Calculated properties

formula; space group; case; theory; remark; result
reaction chain-C6* → 2 CCC* on Al-terminated γ-TiAl(110); -; chain-C6: a chain of bare carbon atoms; rev-vdW-DF2; -; "C–C distance at the transition state (breaking bond) 2.10 Å; imaginary frequency of the transition state (magnitude, rigid slab) 400 1/cm; Bader charge on the adsorbate in the transition state (net) -5.67 e; ZPE correction to Ea,fwd -0.06 eV"
unsupported ultrathin film of alpha-phase Al2O3 (corundum, R-3c) consisting of 8 cation layers parallel to (0001); -; indexed on a 4.8 × 4.8 × 13.0 Å cell, with 1 NH3 taken up on each face per 20 Å² cell; one-shot HSE06 on r2SCAN+rVV10 orbitals and geometries; "this method missed its lab check; sensitive to the arrangement of H; the k-mesh can miss a band edge"; ionisation energy I from bulk Ev (mean of top and bottom faces) 3.66 eV
2H-tungsten(IV) selenide; -; Nb_W defect, 2H polytype, at the measured lattice, charge -1, atom: Se with 2 W at 2.53 Å and 1 Nb at 2.56 Å, 2.6 Å from the defect; DFT (r2SCAN); -; "ground-state q_Bader(Se) -0.62 e; defect-induced change in the Bader charge on selenium -0.08 e"
adlayer of RuCp on Ru(10-15); -; 1.35 nm² cell; rev-vdW-DF2; -; "work function for an areal density of 0.7 adsorbates per nm² 4.36 eV; average Bader charge per adsorbate at a coverage of 0.7 nm⁻² 0.09 e; work function for an areal density of 1.5 adsorbates per nm² 4.07 eV; average Bader charge per adsorbate at a coverage of 1.5 nm⁻² 0.01 e; work function for an areal density of 2.2 adsorbates per nm² 3.87 eV; average Bader charge per adsorbate at a coverage of 2.2 nm⁻² -0.01 e"
tetragonal rutile tin(IV) oxide; -; V_O-Al_Sn associate, charge +2, spin 1/2, about Cs symmetry, nucleus: Al with 5 O at 1.79 to 2.03 Å, part of the defect, 2.03 Å from the atom with the most spin; hybrid DFT (HSE06); the isotropic part lacks core polarization; "principal ²⁷Al hyperfine coupling of smallest magnitude -14.3 MHz; intermediate-magnitude principal component of A(²⁷Al) -16.9 MHz; largest-magnitude principal component of A(²⁷Al) -17.6 MHz"
acid hydrolysis of the Si–N bond in the silicon nitride cluster model Si(NH2)(OH)2-NHSiH3 by H3O⁺ in aqueous solution; -; 3 further explicit waters, etchant at 1 mol/L, associative path; PBE0-D3(BJ)/SMD//B3LYP-D4; this method missed its lab check; "ΔGRC relative to isolated reactants (T = 25 °C) -16.9 kJ mol⁻¹; free energy of the Si–O bond-forming transition state TS1 relative to the isolated reactants at 25 °C 8.8 kJ mol⁻¹; Gibbs free energy of the first intermediate (adduct) relative to the separated reactants at 25 °C -6.0 kJ mol⁻¹; G(INT2, adduct) − G(separated reactants) at 25 °C 4.8 kJ mol⁻¹; ΔG(TS3, H transfer) vs. separated reactants at 25 °C 0.2 kJ mol⁻¹; free energy of adduct intermediate IM3 with respect to the isolated reactants at 25 °C -36.1 kJ mol⁻¹"
3-atom Ir cluster on hydroxylated monoclinic HfO2(-111), with 2.3 terminal OH and 2.3 bridging OH per nm²; -; lowest form found, including any reaction with the surface; DFT (PBEsol); "the same calculation in r2SCAN+rVV10 missed its lab check; may include a change of the surface itself; it reacts with the surface, and a lower structure may well be missing"; "Eb/n relative to isolated adatoms (positive = attractive) 1.21 eV; formation energy per metal atom (reference: bulk metal) 2.98 eV; cohesive energy per atom of the adsorbed cluster, including its bonding to the surface, vs. free atoms (positive = bound) 5.40 eV"
nitrogen vacancy near the interface of (0001)-oriented GaN with Al2O3; -; 6.2 Å into the GaN from interface 2, the N face, (000-1), of GaN against Al2O3, at a site bonded to 4 Ga; hybrid DFT (HSE06); "one site in one model; this method missed its lab check"; "+3/+1 CTL relative to the GaN VBM 0.39 eV; distance below the GaN CBM of the Fermi level at which charge states +3 and +1 have equal formation energy 2.82 eV; (+3/+1) charge transition level above the VBM of amorphous Al2O3 1.89 eV; Ec − E(+3/+1), amorphous Al2O3 3.55 eV; +1/0 CTL relative to the GaN VBM 3.01 eV; distance below the GaN CBM of the Fermi level at which charge states +1 and 0 have equal formation energy 0.20 eV"
reaction Ti(N(CH3)2)Cl* → Ti(N(CH3)2)* + Cl* on N/Ti-terminated TiN(100); -; -; harmonic transition-state theory on optB88-vdW//rev-vdW-DF2; the same calculation in rev-vdW-DF2 missed its lab check on barriers; "log10 of the forward rate constant in s⁻¹ at 200 °C -4.0; log10 of the forward rate constant in s⁻¹ at 300 °C -1.1; log10 of the forward rate constant in s⁻¹ at 400 °C 1.0; log10(k_rev/s⁻¹) at 300 °C, per site at unit coverages 12.1"
a-InGaZnO (In:Ga:Zn = 3:1:2); -; "In atom (bonded to 5 O and 1 H; to 6 O without the defect; 2.20 Å from the defect) at an O vacancy holding one H (charge +1; as H on metal; the missing O was bonded to 3 In; nearest metals In at 2.0 Å, In at 2.0 Å, In at 2.2 Å, Ga at 3.5 Å and Zn at 3.7 Å)"; LAK on r2SCAN geometries; "such values missed their lab check, which had only other elements; a learned potential made the glass"; ¹¹⁵In nuclear quadrupole coupling constant (C_Q) -219 MHz
SiF4/hydroxylated m-ZrO2(-111), bridging OH density 4.5 nm⁻²; -; coverage 0.75 per nm², intact; r2SCAN+rVV10; a bond of the surface opens; "Q_Bader(adsorbate), net -0.04 e; vacuum level shift upon adsorption 0.86 eV"
CCH2CHCCCH2CHC* + O* → CCHCH2CCCHCHC* + OH* step on the (111) surface of Ir; -; -; optB88-vdW//rev-vdW-DF2; not checked against measurements; ΔEr (each adsorbed species calculated separately) 0.00 eV
reaction NH* → H* + N* on Mo/Si-terminated tetragonal MoSi2(110); -; -; RPBE//rev-vdW-DF2; -; forward barrier Ea,fwd, referenced to the adsorbed reactant 1.44 eV
bond scission of adsorbed CoH(PF3)4 that gives CoH(PF3)3* and PF3* on the Si-terminated (111) surface of CoSi2; -; -; rev-vdW-DF2; -; "breaking Co-P bond distance at the TS 3.57 Å; imaginary frequency of the transition state (magnitude, rigid slab) 36 1/cm; Bader charge on the adsorbate in the transition state (net) -0.35 e; ZPE correction to Ea,fwd -0.09 eV"
diamond cubic elemental silicon; Fd-3m; Ta_Si defect, charge 0, spin 1/2, about D2d symmetry, nucleus: Si with 4 Si at 2.35 to 2.36 Å, 5.98 Å from the atom with the most spin, mean of 8 alike; r2SCAN on HSE06 geometries; the isotropic part lacks core polarization; "²⁹Si Fermi contact term -0.93 MHz; ²⁹Si anisotropic hyperfine parameter b (with A∥ = a + 2b) -0.38 MHz"
thermal RhSi ALD on MnP-structured RhSi(011) (Si termination, b < a < c) with Rh(acac)3 as the first precursor and SiH2I2 as the second; -; doses: 10 Pa for 2 s then 100 Pa for 10 s, with 5 s purges, acac: acetylacetonate; a mean-field microkinetic model on rev-vdW-DF2 (worse than guessing on published processes); "this model missed its lab check; growth from the precursor alone may be false; the model has no sink for the precursor's carbon, so any that stays limits growth; some by-products' volatility is assumed; no growth of RhSi, with solid C favoured; that may be false, as this functional puts deposition too far uphill; not yet steady"; "net GPC (Rh, 100 °C) 0.00 atoms/nm²; net GPC (Si, 100 °C) 0.00 atoms/nm²; net GPC (Rh, 200 °C) 0.00 atoms/nm²; net GPC (Si, 200 °C) 0.00 atoms/nm²"
C2H4 on fluorinated wurtzite ZnO(10-10), surface F density 11.9 × 10¹⁴ cm⁻²; -; coverage 0.75 per nm², intact; r2SCAN+rVV10; "the surface is metastable, as it has a lower form; a bond of the surface opens"; "d_min(C_ads-Zn_surf) 2.29 Å; largest C-C bond length change, adsorbed minus free molecule 0.021 Å; largest change in C-H bond length on adsorption 0.004 Å"
polar orthorhombic (Pca21) Hf0.5Zr0.5O2 with Gd on 6.25% of the cation sites and compensating vacancies on 1.56% of the O sites; -; (001) film at +3% biaxial strain, one quasi-random Hf15Zr15Gd2O63 cell; r2SCAN+rVV10; -; "average Born effective charge of Gd 3.99 e; average Born effective charge of Hf 5.22 e; average Born effective charge of Zr 5.28 e; average Born effective charge of O -2.63 e"
a-InGaZnO (In:Ga:Zn = 4:2:3); -; "O atom (of a hydroxyl; neighbours Zn at 2.02 Å (which has 4 O), In at 2.29 Å (6 O), Zn at 2.32 Å (5 O); H at 0.970 Å; 0.97 Å from the defect) at interstitial H (charge +1; as a hydroxyl; nearest metals Zn at 2.3 Å, Zn at 2.6 Å, Zn at 2.7 Å, In at 2.8 Å and In at 2.8 Å)"; DFT (r2SCAN); "not checked against measurements; a learned potential made the glass; without the cell's charged background, about 0.2 eV higher per unit of positive charge; with the core hole its sign may differ"; "ΔEB(O 1s, initial state) with respect to the pristine-film O average 1.15 eV; defect-induced initial-state shift in the O 1s binding energy of the same atom 1.72 eV"
the gas-phase dissociative ionization e⁻ + SiFCl2I → SiCl2I⁺ + F + 2 e⁻; -; -; PBE0-D3(BJ)//ωB97X-D3(BJ); not checked against measurements; 0 K thermochemical threshold energy 13.86 eV
HF2⁻-induced Ge–Ge cleavage of GeH2(OH)-GeH3 in water (cluster model for Ge); -; 3 further explicit waters, etchant at 1 mol/L, direct path with no adduct; ωB97M-V/C-PCM//B3LYP-D4; "this method missed its lab check; the vibrations don't confirm a saddle; ωB97M-V's barriers for Ge and SiGe are far above those from measured etch rates"; "free energy of activation ΔG_act (25 °C, max. rise from reactants or any prior minimum) 123.4 kJ mol⁻¹; decadic logarithm of the Eyring–Polanyi rate per bond in s⁻¹ at 25 °C with etchant at 1 mol dm⁻³ -8.8"
a-InGaZnO (In:Ga:Zn = 4:1:1); -; "O atom (bonded to 4 In; 3.37 Å from the defect) at an O vacancy (charge 0; the missing O was bonded to 3 In and 1 Zn; nearest metals Zn at 1.9 Å, In at 2.0 Å, In at 2.1 Å, In at 2.3 Å and In at 3.7 Å)"; LAK on r2SCAN geometries; "such values missed their lab check; a learned potential made the glass; it may ionize in a larger cell"; ¹⁷O NMR quadrupolar coupling parameter C_Q -2.80 MHz
two-atom system of uncharged O and Co in free space; -; lowest electronic state found, spin-unrestricted; scalar-relativistic r2SCAN; -; "⟨S**2⟩ at r = 0.9 Å 3.75; ⟨S**2⟩ at r = 1 Å 3.75; ⟨S**2⟩ at r = 1.1 Å 3.75; ⟨S**2⟩ at r = 1.2 Å 3.75; ⟨S**2⟩ at r = 1.3 Å 3.76; ⟨S**2⟩ at r = 1.4 Å 3.76"
two-atom system of uncharged C and Cl in free space; -; lowest electronic state found, relative to the separate atoms; scalar-relativistic r2SCAN; not checked against measurements; interaction energy at a separation of 1.4 Å -3.120 eV
beta-gallium sesquioxide; -; N_i defect, net spin 2 μB at charge +1 and 1 μB at charge 0, in a metastable form at charge +1; hybrid DFT (HSE06); -; "ΔQ in the one-dimensional configuration coordinate diagram (+1/0) 2.59 amu^½ Å; maximum displacement of any atom between the q = +1 and q = 0 geometries 0.21 Å"
H⁺ dissociation from C6H10NO6⁺ (the conjugate acid of C6H9NO6) in aqueous medium; -; ligand, in any protonation state: nitrilotriacetate; r2SCAN-D4/SMD//B3LYP-D4 with 12 explicit outer waters; "the method's mean absolute error on like measurements is 2.0 log units; a structure keeps a stray imaginary mode"; −log Ka at 25 °C 0.0
H interstitial (H_i) near the interface, m-HfO2(001) on a-SiO2; -; 1.5 Å into the amorphous SiO2 from interface 1, bonded to 1 O at charge +1, bonded to 1 Si at charge -1; TASK; "one site in one model; a metastable level in HSE06; the H stays a proton, with its electrons on the stack's own atoms; the same calculation in HSE06 missed its lab check"; "trap level Et(+1/0) above EV of monoclinic HfO2 4.92 eV; trap level Et(0/-1) above EV of monoclinic HfO2 2.10 eV"
sinoite (disilicon dinitride oxide); -; V_Si-V_O associate, charge 0, spin 1, about C1 symmetry, nucleus: Si with 1 O at 1.62 Å and 3 N at 1.70 to 1.74 Å, 3.4 Å from the atom with the most spin; DD-PBE0 on HSE06 geometries; the ground state is unsure; N↑ − N↓ in the atom's Voronoi cell 0.004 electrons
H elimination from the CH3CH(CH2)CH3 ligand of Ru(CH3CH(CH2)CH3)F4* to give Ru(CH3C(CH2)CH3)F4* and H* on Al-terminated RuAl(100); -; -; harmonic transition-state theory on RPBE//rev-vdW-DF2; -; "log10 of the forward rate constant in s⁻¹ at 200 °C -11.0; log10 of the forward rate constant in s⁻¹ at 300 °C -6.8; log10 of the forward rate constant in s⁻¹ at 400 °C -3.8; log10(k_rev/s⁻¹) at 300 °C, per site at unit coverages -8.0"
gaseous RhOI2⁺; -; triplet, rearranged, cation of: diiodooxorhodium; ωB97X-D3(BJ); -; "harmonic wave number ν̃ of vibration 1 of 6 in order of increasing energy 92 1/cm; harmonic wave number ν̃ of vibration 2 of 6 in order of increasing energy 105 1/cm; harmonic wave number ν̃ of vibration 3 of 6 in order of increasing energy 133 1/cm; harmonic wave number ν̃ of vibration 4 of 6 in order of increasing energy 176 1/cm; harmonic wave number ν̃ of vibration 5 of 6 in order of increasing energy 246 1/cm; harmonic wave number ν̃ of vibration 6 of 6 in order of increasing energy 956 1/cm"
adsorbed SiH4 on a bare α-MoO3 (010) surface; -; coverage 0.77 per nm², reacted: split into SiH2 (on O) and H2 (unbound), 2 Si-H bonds opened and 1 H-H bond formed; HSE06-D3//r2SCAN+rVV10; "not checked against measurements; electrons probably enter the slab's conduction band, so it's sensitive to the cell and method; other products may be lower"; reactive adsorption energy from the gas (negative if exothermic) -1.95 eV
cyclo[C(CHCH2)CHCHCHCH] adsorbed on Al/Ir-terminated IrAl(110); -; -; RPBE//rev-vdW-DF2; the same calculation in rev-vdW-DF2 missed its lab check; ΔE_form (ref. CH4(g) and H2(g)) 8.53 eV